First-principles data

r²SCAN+rVV10 predicts that calcium palladium antimonide (Ca₂PdSb₂) (C2/m, no. 12) has a wavelength (dip in reflectance) of 740 nm and a reflectance (dip in reflectance) of 38 %. r2SCAN gives praseodymium osmium boride (PrOs₂B₂) (Fddd, no. 70) an absorption of a small sphere in water (400 to 700 nm) of 14 μm²/μm³ and an absorption of a small sphere in water (700 to 1350 nm) of 4.3 μm²/μm³. r2SCAN gives copper nickel cobalt selenide (CuNiCo₄Se₈) (F4̄3m, no. 216) a formation energy of -0.36 eV per atom. r2SCAN gives NbCo₂Cu intermetallic (P4/mmm, no. 123) a largest spin moment within a sphere of 0.84 μB. r2SCAN predicts that Na8CeSi6O18 (R-3m) has a hole mass (in the ab plane) of 6.4 m_e and a hole mass (along c) of 12 m_e. r2SCAN predicts that rubidium thallium molybdenum oxide (RbTlMoO₄) (P2₁/m, no. 11) has a nearest neighbours (Mo–O) of 1.75 Å, a nearest neighbours (Tl–O) of 2.59 Å and a nearest neighbours (Rb–O) of 2.85 Å. r2SCAN predicts that Ca2Ir4GeSi3 (P-4m2) has a formation energy of -0.90 eV per atom. r2SCAN predicts that Li₆Br₅Cl (C2/m, no. 12) has a mean Bader charge (Li) of 0.91 e, a mean Bader charge (Br) of -0.91 e and a mean Bader charge (Cl) of -0.93 e. r2SCAN predicts that Nb₂W₃Mo intermetallic (Cmmm, no. 65) has a unscreened plasma energy of free electrons of 7.36 eV, a least unscreened plasma energy over polarisations of 7.19 eV, a lowest plasmon of 14.93 eV, a plasmonic quality −ε1/ε2 at 633 nm of 0.18, a sunlight absorbed by an opaque piece of 34 % and a daylight through a 10 nm film of 19 %. r2SCAN gives Ag₅VS₄Br₂ (Amm2, no. 38) an electron density of states mass of 0.73 m_e, an effective density of conduction states at 300 K of 1.6e+19 per cm³, a distance to the next conduction band of 0.29 eV, a hole mass of 0.76 m_e, a hole density of states mass of 1.8 m_e and an effective density of valence states at 300 K of 6.3e+19 per cm³. r2SCAN gives KPb₂P₅O₁₅ (Pc, no. 7) a mean Bader basin volume (K) of 20.2 Å³, a mean Bader basin volume (Pb) of 22.1 Å³, a mean Bader basin volume (P) of 2.9 Å³ and a mean Bader basin volume (O) of 16.2 Å³. r2SCAN predicts that Nb2MoAl (P4/mmm) has a nearest neighbours (Nb–Mo) of 2.78 Å and a nearest neighbours (Nb–Al) of 2.82 Å. r2SCAN gives silver tin arsenide (AgSn₅As₄) (I4/mmm, no. 139) a wavelength (dip in reflectance) of 670 nm and a reflectance (dip in reflectance) of 72 %. r²SCAN+rVV10 gives thallium bismuth uranium selenide (Tl₂Bi₂USe₆) (C2/m, no. 12) a magnetic moment of 0.00 μB per atom. r²SCAN+rVV10 predicts that Ta₂CTe₂ (R3̄m, no. 166) has a wavelength (dip in reflectance) of 570 nm and a reflectance (dip in reflectance) of 32 %. r2SCAN predicts that MoCrGaC (P63mc) has a states at the Fermi level of 0.36 per eV per atom.